First-principles data

We ran r2SCAN on an O atom (bonded to 1 In and 3 Ga; 3.60 Å from the defect) at an O vacancy (charge +2; the missing O was bonded to 1 In and 2 Ga; nearest metals Ga at 2.2 Å, Ga at 2.4 Å, Ga at 2.8 Å, Ga at 2.8 Å and In at 2.9 Å) in amorphous indium gallium oxide with an atomic In:Ga ratio of 1:5 (remark: such values missed their lab check; a learned potential made the glass) and found that its ¹⁷O quadrupole coupling constant (C_Q) is -1.78 MHz and its η (EFG) is 0.22.
When the reaction Rh(C2H4)(Cp)* → Rh(C2H4)* + (Cp)* on Rh(100) is calculated with harmonic transition-state theory on rev-vdW-DF2 (remark: this method missed its lab check on barriers; a bond is so stretched that an adsorbate may be little more than its pieces; a pose with a barely broken bond is lower; the barrier may be far too high, as the path may not begin at the reactant's lowest pose), the log₁₀ of the forward rate constant kf (s⁻¹) at 200 °C is 4.8, the log₁₀ of the forward rate constant kf (s⁻¹) at 300 °C is 6.4 and the log₁₀ of the forward rate constant kf (s⁻¹) at 400 °C is 7.4.
We ran LDA on Pb-substituted perovskite BaTiO₃ (4 Pb on Ba sites per 8 formula units) (one quasi-random cell, stress-free, space group P42mc, pseudocubic axes a ≤ b ≤ c) (remark: the same calculation in r2SCAN+rVV10 missed its lab check; the cell is polar, so this may be a frozen ferroelectric's response) and found that its ω_soft (E ∥ a) is 49 cm^-1, its frequency of the soft mode polarized along b is 49 cm^-1, its c-axis soft-mode frequency is 81 cm^-1, its soft-mode dielectric strength normalised to the sum over all polar phonons (E ∥ a) is 0.17, its relative weight of the soft mode in the phonon part of the permittivity (E ∥ b) is 0.17 and its proportion of the ionic dielectric response along c arising from the soft phonon is 0.20.
When those unreacted O-H bonds that were held in place (5 per cell) around the step O-H* + SiMe3(NMe2) → O-SiMe3* + HNMe2 on hydroxylated bixbyite Y2O3(111), with 3.1 bridging OH per nm² (1.9 nm² cell) is calculated with finite-field PBEsol (remark: not checked against measurements; each bond is taken as a local mode), the total infrared stretching intensity before the reaction step, polarised perpendicular to the surface is 58 km/mol.
We ran PBEsol on the band of the O-H stretch of weakly hydrogen-bonded OH bonded to Si (the lower in wavenumber of 2 such; one mode per cell) at the reacting site after the step O-SiMe3* + AlMe3 → O-AlMe2* + SiMe4 (earlier: SiMe3(NMe2) binds at O-H and loses NMe2 as HNMe2) on α-cristobalite SiO2(101) with 4.9 single silanols per nm² (1.6 nm² cell) (remark: not checked against measurements; the product may have lower forms) and found that its IR intensity per cell from the dynamic dipole normal to the surface is 110 km/mol.
When a Ga atom (bonded to 5 O; 3.12 Å from the defect) at interstitial H (charge -1; as H on metal; nearest metals In at 1.9 Å, In at 1.9 Å, In at 2.8 Å, Ga at 3.0 Å and Ga at 3.1 Å) in amorphous oxide with a metal composition of In:Ga:Zn = 2:3:1 is calculated with r2SCAN (remark: such values missed their lab check; a learned potential made the glass; usually not the lowest form at this charge; includes a lasting rearrangement of the glass), the ⁷¹Ga C_Q is 11.4 MHz and the η (EFG) is 0.86.
We ran HSE06 on the Ag_Ga defect in zinc blende gallium(III) phosphide (space group F-43m) (net spin 1 μB at charge -1 and 0 μB at charge -2) (remark: such values missed their lab check) and found that its energy released on relaxing charge state -1 from the equilibrium geometry of charge state -2 to its own is 0.13 eV, its S (q = -1, from the q = -2 geometry) is 6.9, its effective phonon energy ħΩ in charge state -1, along the -1/-2 configuration coordinate is 17 meV, its energy released on relaxing charge state -2 from the equilibrium geometry of charge state -1 to its own is 0.14 eV, its S (q = -2, from the q = -1 geometry) is 7.1 and its effective phonon energy ħΩ in charge state -2, along the -1/-2 configuration coordinate is 17 meV.
We ran harmonic transition-state theory on RPBE//rev-vdW-DF2 on *N₂H₄ → *NH₂NH + *H on Ru(10-15) predosed with oxygen to 8.9 atoms nm⁻² (1.35 nm² cell) (remark: the layer rearranges into a higher form than its reference, and a lower one may exist; the search may have missed a lower arrangement of the layer; any barrier to entering the layer is left out) and found that its log10 of the unblocked reaction probability per gas-surface encounter at 300 °C (no blocking by the layer) is -6.2.